Computed values

With DFT (PBEsol), we obtain for the MoCo3(100) surface (Pmmn) (thickness t = 4.0 Å) a work function of 5.03 eV. Calculations on the (010) surface of La2AgF8 (C2/m) (11.3 Å film) with WC yield a work function of 6.12 eV. With DFT (PBEsol), we obtain for the RbCrF6(11-20) surface (R-3) (thickness t = 7.5 Å) a work function of 7.28 eV. With WC, we obtain for the Zr4NiAg(101) surface (P4/mcc) (thickness t = 8.2 Å) a work function of 3.03 eV. With r2SCAN meta-GGA, we obtain for the PdAu3In2(001) surface (C2/m) (thickness t = 8.9 Å) a work function of 4.33 eV. With HSE06 hybrid DFT, we obtain for the Pd5Sn2(110) surface (Ibam) (thickness t = 11.5 Å) a work function of 4.62 eV. Calculations on the Au5Cu(110) surface (P4/mmm) (thickness t = 4.0 Å) with r2SCAN+SOC yield a work function of 5.28 eV. Calculations on a (001) slab of WNiSi (film thickness ~10 Å, plane indexed on the ordered lattice, Co replacing the outermost W atoms) with DFT-LDA (remark: doubtful) yield a work function of 4.83 eV. Calculations on the Sc3BiTe2(110) surface (I4/mmm) (thickness t = 11.7 Å) with r2SCAN meta-GGA yield a work function of 3.54 eV. Calculations on a (11-20) film of La2Al2Se (about 9 Å thick (on the ordered crystal's own axes), with Lu for the outermost La) with HISS yield a work function of 4.04 eV. With HSE06 hybrid DFT, we obtain for the (100) surface of LaRu2SiAs (I4mm) (12.6 Å film) a work function of 4.04 eV. With r2SCAN meta-GGA, we obtain for the (10-10) surface of Mo2CoNi2Si4 (P-3m1) (13.0 Å film) a work function of 4.74 eV. Calculations on a (10-11) slab of Pt2B (roughly 10 Å in thickness, outermost Pt sites occupied by Au) with r2SCAN meta-GGA yield a work function of 5.17 eV. Calculations on the Y2CuAs2(11-20) surface (P63/mmc) (thickness t = 4.1 Å) with r2SCAN meta-GGA yield a work function of 3.67 eV. Calculations on the Zr2Ta3C5(110) surface (I4/mmm) (thickness t = 9.1 Å) with optB86b-vdW yield a work function of 3.70 eV. Calculations on the Mo3RuCo2Si3(11-20) surface (P3m1) (thickness t = 3.9 Å) with HSEsol yield a work function of 4.49 eV. Calculations on the Mg3Y2Au4(11-20) surface (P-3m1) (thickness t = 9.5 Å) with DFT (PBEsol) yield a work function of 3.72 eV. With r2SCAN meta-GGA, we obtain for the (10-10) surface of Sr2YS3 (P-3m1) (10.5 Å film) a work function of 3.19 eV. Calculations on the ordered Hf0.2Zr0.8C(110) surface (I4/mmm) (thickness t = 4.7 Å) with HSE06 hybrid DFT yield a work function of 3.09 eV. With r2SCAN meta-GGA, we obtain for the Ti5NbAl6(001) surface (Immm) (thickness t = 11.9 Å) a work function of 4.04 eV. With DFT (PBEsol), we obtain for the NbRh(001) surface (Pmma) (thickness t = 4.8 Å) a work function of 4.36 eV. Calculations on the ScHfTi2Sb2(100) surface (I4mm) (thickness t = 3.9 Å) with r2SCAN+SOC yield a work function of 3.65 eV. With HSE06 hybrid DFT, we obtain for the V5MoMn4(110) surface (P4/mmm) (thickness t = 8.1 Å) a work function of 4.89 eV. Calculations on a (111) slab of VRu3 (roughly 9 Å in thickness, outermost Ru sites occupied by Ir) with r2SCAN meta-GGA yield a work function of 5.05 eV.